At the DFT-LDA level, SrAg2Se2 (P-3m1) shows a mean atomic volume of 22.9 Å³ per atom.
At the DFT (PBEsol) level, MgLaCd2 (Fm-3m) shows a mean atomic volume of 24.6 Å³ per atom.